Compound & System & Method & Remark & Result \\
\hline
O-site vacancy in amorphous quaternary In–Ga–Zn–O, In:Ga:Zn = 1:1:2 & model 2 (162 atoms/cell) & DD-PBE0 + transition-state theory with r²SCAN prefactors & a learned potential made the glass; not checked against measurements & log10 of the defect diffusion coefficient in cm²/s for charge state +2 at 100 °C -20.0; log10 of the defect diffusion coefficient in cm²/s for charge state +2 at 200 °C -15.9; log10 of the defect diffusion coefficient in cm²/s for charge state +2 at 300 °C -13.4; log10 of the defect diffusion coefficient in cm²/s for charge state +2 at 400 °C -11.6 \\
interstitial H in amorphous In-Ga-Zn oxide (In:Ga:Zn = 1:1:4) & mean over samples & DD-PBE0 + transition-state theory with r²SCAN prefactors & a learned potential made the glass; the activation energy is too high, to judge by measurements & log D (base 10, D in cm²/s) at 100 °C with E$_F$ pinned at the CBM and trapping in the -1 charge state -19.0; log D (base 10, D in cm²/s) at 200 °C with E$_F$ pinned at the CBM and trapping in the -1 charge state -15.1; log D (base 10, D in cm²/s) at 300 °C with E$_F$ pinned at the CBM and trapping in the -1 charge state -12.7; log D (base 10, D in cm²/s) at 400 °C with E$_F$ pinned at the CBM and trapping in the -1 charge state -10.9 \\
O-site vacancy in amorphous quaternary In–Ga–Zn–O, In:Ga:Zn = 2:1:2 & model 3 (161 atoms/cell) & r²SCAN + transition-state theory & a learned potential made the glass; not checked against measurements & log10 of the defect diffusion coefficient in cm²/s for charge state +2 at 100 °C -19.9; log10 of the defect diffusion coefficient in cm²/s for charge state +2 at 200 °C -16.2; log10 of the defect diffusion coefficient in cm²/s for charge state +2 at 300 °C -13.7; log10 of the defect diffusion coefficient in cm²/s for charge state +2 at 400 °C -12.1 \\
low-density amorphous InGaZnO$_4$ (mass density 5.24 g/cm³) containing an H_i defect & model 7 (168 atoms/cell) & DD-PBE0 + transition-state theory with r²SCAN prefactors & a learned potential made the glass; the activation energy is too high, to judge by measurements & log D (base 10, D in cm²/s) at 100 °C with E$_F$ pinned at the CBM and trapping in the -1 charge state -27.8; log D (base 10, D in cm²/s) at 200 °C with E$_F$ pinned at the CBM and trapping in the -1 charge state -22.0; log D (base 10, D in cm²/s) at 300 °C with E$_F$ pinned at the CBM and trapping in the -1 charge state -18.2; log D (base 10, D in cm²/s) at 400 °C with E$_F$ pinned at the CBM and trapping in the -1 charge state -15.5 \\
interstitial H in amorphous In-Ga-Zn oxide (In:Ga:Zn = 2:3:1) & 174-atom sample no. 7 & HISS + transition-state theory with r²SCAN prefactors & a learned potential made the glass; the activation energy is too high, to judge by measurements & log10 of the defect diffusion coefficient in cm²/s for charge state +1 at 100 °C -21.1; log10 of the defect diffusion coefficient in cm²/s for charge state +1 at 200 °C -17.0; log10 of the defect diffusion coefficient in cm²/s for charge state +1 at 300 °C -14.3; log10 of the defect diffusion coefficient in cm²/s for charge state +1 at 400 °C -12.5 \\
an O vacancy in amorphous Ga-Zn oxide (Ga:Zn = 2:1) & 168-atom sample no. 8 & HISS + transition-state theory with r²SCAN prefactors & a learned potential made the glass; not checked against measurements; corrected for the glass's own relaxation & log D (base 10, D in cm²/s) at 100 °C with E$_F$ pinned at the CBM and trapping in the 0 charge state -46.5; log D (base 10, D in cm²/s) at 200 °C with E$_F$ pinned at the CBM and trapping in the 0 charge state -36.8; log D (base 10, D in cm²/s) at 300 °C with E$_F$ pinned at the CBM and trapping in the 0 charge state -30.5; log D (base 10, D in cm²/s) at 400 °C with E$_F$ pinned at the CBM and trapping in the 0 charge state -26.1 \\
H_i defect in amorphous Ga-Zn oxide, cation ratio Ga:Zn = 1:5 & model 5 (150 atoms/cell) & DD-PBE0 + transition-state theory with r²SCAN prefactors & a learned potential made the glass; the activation energy is too high, to judge by measurements & log10 of the defect diffusion coefficient in cm²/s for charge state +1 at 100 °C -18.5; log10 of the defect diffusion coefficient in cm²/s for charge state +1 at 200 °C -14.6; log10 of the defect diffusion coefficient in cm²/s for charge state +1 at 300 °C -12.0; log10 of the defect diffusion coefficient in cm²/s for charge state +1 at 400 °C -10.3 \\
interstitial H in amorphous In-Sn-Zn oxide (In:Sn:Zn = 3:1:2) & 145-atom sample no. 4 & r²SCAN + transition-state theory & a learned potential made the glass; the activation energy is too high, to judge by measurements & log10 of the defect diffusion coefficient in cm²/s for charge state +1 at 100 °C -16.5; log10 of the defect diffusion coefficient in cm²/s for charge state +1 at 200 °C -13.5; log10 of the defect diffusion coefficient in cm²/s for charge state +1 at 300 °C -11.5; log10 of the defect diffusion coefficient in cm²/s for charge state +1 at 400 °C -10.1 \\
an O vacancy in amorphous Ga-Zn oxide (Ga:Zn = 1:1) & 162-atom sample no. 8 & r²SCAN + transition-state theory & a learned potential made the glass; not checked against measurements & log D (base 10, D in cm²/s) at 100 °C with E$_F$ pinned at the CBM and trapping in the 0 charge state -29.6; log D (base 10, D in cm²/s) at 200 °C with E$_F$ pinned at the CBM and trapping in the 0 charge state -23.2; log D (base 10, D in cm²/s) at 300 °C with E$_F$ pinned at the CBM and trapping in the 0 charge state -19.1; log D (base 10, D in cm²/s) at 400 °C with E$_F$ pinned at the CBM and trapping in the 0 charge state -16.2 \\
an O vacancy in amorphous In-Ga oxide (In:Ga = 1:1) & 180-atom sample no. 5 & HISS + transition-state theory with r²SCAN prefactors & a learned potential made the glass; not checked against measurements & log D (base 10, D in cm²/s) at 100 °C with E$_F$ pinned at the CBM and trapping in the 0 charge state -19.8; log D (base 10, D in cm²/s) at 200 °C with E$_F$ pinned at the CBM and trapping in the 0 charge state -16.0; log D (base 10, D in cm²/s) at 300 °C with E$_F$ pinned at the CBM and trapping in the 0 charge state -13.6; log D (base 10, D in cm²/s) at 400 °C with E$_F$ pinned at the CBM and trapping in the 0 charge state -11.9 \\
H_i defect in amorphous In-Zn oxide, cation ratio In:Zn = 1:1 & model 7 (162 atoms/cell) & HISS + transition-state theory with r²SCAN prefactors & a learned potential made the glass; the activation energy is too high, to judge by measurements & log10 of the defect diffusion coefficient in cm²/s for charge state +1 at 100 °C -17.2; log10 of the defect diffusion coefficient in cm²/s for charge state +1 at 200 °C -13.9; log10 of the defect diffusion coefficient in cm²/s for charge state +1 at 300 °C -11.8; log10 of the defect diffusion coefficient in cm²/s for charge state +1 at 400 °C -10.3 \\
H_i defect in amorphous In-Zn oxide, cation ratio In:Zn = 5:1 & average of all samples & HISS + transition-state theory with r²SCAN prefactors & a learned potential made the glass; the activation energy is too high, to judge by measurements & log10 of the defect diffusion coefficient in cm²/s for charge state +1 at 100 °C -18.6; log10 of the defect diffusion coefficient in cm²/s for charge state +1 at 200 °C -14.9; log10 of the defect diffusion coefficient in cm²/s for charge state +1 at 300 °C -12.5; log10 of the defect diffusion coefficient in cm²/s for charge state +1 at 400 °C -10.8 \\
hydrogen interstitial (H_i) in a-In-Ga-Zn-O with In:Ga:Zn = 10:1:1 & average of all samples & HISS + transition-state theory with r²SCAN prefactors & a learned potential made the glass; the activation energy is too high, to judge by measurements & log D (base 10, D in cm²/s) at 100 °C with E$_F$ pinned at the CBM and trapping in the -1 charge state -22.6; log D (base 10, D in cm²/s) at 200 °C with E$_F$ pinned at the CBM and trapping in the -1 charge state -17.9; log D (base 10, D in cm²/s) at 300 °C with E$_F$ pinned at the CBM and trapping in the -1 charge state -14.9; log D (base 10, D in cm²/s) at 400 °C with E$_F$ pinned at the CBM and trapping in the -1 charge state -12.8 \\
interstitial H in amorphous In2O3 & mean over samples & DD-PBE0 + transition-state theory with r²SCAN prefactors & a learned potential made the glass; the activation energy is too high, to judge by measurements & log10 of the defect diffusion coefficient in cm²/s for charge state +1 at 100 °C -18.3; log10 of the defect diffusion coefficient in cm²/s for charge state +1 at 200 °C -14.8; log10 of the defect diffusion coefficient in cm²/s for charge state +1 at 300 °C -12.4; log10 of the defect diffusion coefficient in cm²/s for charge state +1 at 400 °C -10.8 \\
hydrogen interstitial (H_i) in a-In-Ga-Zn-O with In:Ga:Zn = 2:1:1 & model 7 (171 atoms/cell) & DD-PBE0 + transition-state theory with r²SCAN prefactors & a learned potential made the glass; the activation energy is too high, to judge by measurements & log10 of the defect diffusion coefficient in cm²/s for charge state +1 at 100 °C -16.8; log10 of the defect diffusion coefficient in cm²/s for charge state +1 at 200 °C -13.4; log10 of the defect diffusion coefficient in cm²/s for charge state +1 at 300 °C -11.2; log10 of the defect diffusion coefficient in cm²/s for charge state +1 at 400 °C -9.7 \\
interstitial H in amorphous In-Ga oxide (In:Ga = 1:5) & 180-atom sample no. 8 & HSE06 + transition-state theory with r²SCAN prefactors & a learned potential made the glass; the activation energy is too high, to judge by measurements & log D (base 10, D in cm²/s) at 100 °C with E$_F$ pinned at the CBM and trapping in the -1 charge state -18.3; log D (base 10, D in cm²/s) at 200 °C with E$_F$ pinned at the CBM and trapping in the -1 charge state -14.5; log D (base 10, D in cm²/s) at 300 °C with E$_F$ pinned at the CBM and trapping in the -1 charge state -12.1; log D (base 10, D in cm²/s) at 400 °C with E$_F$ pinned at the CBM and trapping in the -1 charge state -10.5 \\
O-site vacancy in 5:1 Ga:Zn amorphous oxide (cation atomic ratio) & average of all samples & r²SCAN + transition-state theory & a learned potential made the glass; not checked against measurements & log D (base 10, D in cm²/s) at 100 °C with E$_F$ pinned at the CBM and trapping in the 0 charge state -25.7; log D (base 10, D in cm²/s) at 200 °C with E$_F$ pinned at the CBM and trapping in the 0 charge state -20.4; log D (base 10, D in cm²/s) at 300 °C with E$_F$ pinned at the CBM and trapping in the 0 charge state -17.0; log D (base 10, D in cm²/s) at 400 °C with E$_F$ pinned at the CBM and trapping in the 0 charge state -14.6 \\
O-site vacancy in 1:2 Ga:Zn amorphous oxide (cation atomic ratio) & model 4 (156 atoms/cell) & DD-PBE0 + transition-state theory with r²SCAN prefactors & a learned potential made the glass; not checked against measurements; the highest saddle's energy is only estimated & log10 of the defect diffusion coefficient in cm²/s for charge state +2 at 100 °C -26.4; log10 of the defect diffusion coefficient in cm²/s for charge state +2 at 200 °C -20.8; log10 of the defect diffusion coefficient in cm²/s for charge state +2 at 300 °C -17.1; log10 of the defect diffusion coefficient in cm²/s for charge state +2 at 400 °C -14.6 \\
O-site vacancy in 1:3 In:Zn amorphous oxide (cation atomic ratio) & model 5 (153 atoms/cell) & HISS + transition-state theory with r²SCAN prefactors & a learned potential made the glass; not checked against measurements & log D (base 10, D in cm²/s) at 100 °C with E$_F$ pinned at the CBM and trapping in the 0 charge state -25.6; log D (base 10, D in cm²/s) at 200 °C with E$_F$ pinned at the CBM and trapping in the 0 charge state -19.8; log D (base 10, D in cm²/s) at 300 °C with E$_F$ pinned at the CBM and trapping in the 0 charge state -16.0; log D (base 10, D in cm²/s) at 400 °C with E$_F$ pinned at the CBM and trapping in the 0 charge state -13.3 \\
a-Ga$_2$O$_3$ containing one V_O & model 8 (180 atoms/cell) & DD-PBE0 + transition-state theory with r²SCAN prefactors & a learned potential made the glass; not checked against measurements & log10 of the defect diffusion coefficient in cm²/s for charge state +2 at 100 °C -20.7; log10 of the defect diffusion coefficient in cm²/s for charge state +2 at 200 °C -16.7; log10 of the defect diffusion coefficient in cm²/s for charge state +2 at 300 °C -14.2; log10 of the defect diffusion coefficient in cm²/s for charge state +2 at 400 °C -12.4 \\
O-site vacancy in amorphous quaternary In–Ga–Zn–O, In:Ga:Zn = 1:4:1 & model 4 (174 atoms/cell) & DD-PBE0 + transition-state theory with r²SCAN prefactors & a learned potential made the glass; not checked against measurements & log10 of the defect diffusion coefficient in cm²/s for charge state +2 at 100 °C -16.0; log10 of the defect diffusion coefficient in cm²/s for charge state +2 at 200 °C -12.9; log10 of the defect diffusion coefficient in cm²/s for charge state +2 at 300 °C -10.8; log10 of the defect diffusion coefficient in cm²/s for charge state +2 at 400 °C -9.4 \\